LiSe8 (space group #5) | DFT-HSE06 | mean atomic volume 29 Å3/atom
BaSc2HfO6 (space group #146) | r2SCAN+D3(BJ) | highest Gamma-point phonon wavenumber of the calculated cell 693.5 cm⁻¹
Al6P3AsSb2 (space group #156) | PET-OMAD-S (machine-learned potential) | G_VRH 32.45 GPa | Young's modulus E in the Hill approximation 83.74 GPa | elastic tensor component C11 111.4 GPa | elastic tensor component C12 45.14 GPa | elastic tensor component C13 38.54 GPa | elastic tensor component C33 132.6 GPa
Cu2CrS4 (space group P-42m), +2% biaxial strain in the (001) plane | DFT-HSE06 | calculated smallest direct gap 1.364 eV
SnPtO4 (space group #10) | LAK | CBM effective mass 0.44 mₑ
MgCdSSe (space group P3m1), at 2 GPa | DFT-r2SCAN | frequency of the lowest Γ-point optical mode (negative values denote imaginary frequencies) 26.02 cm⁻¹ | average high-frequency dielectric constant 4.821 | n∞ (orientational average) 2.196
SrZn2SnSi (space group #107) | DFT-r2SCAN | ρ0 × λ (∥ c) 45.76 10⁻¹⁶ Ω m²
Si2SSe3 (space group C2) | r2SCAN+D3(BJ)-ATM | formation energy from the elements -0.6 eV/atom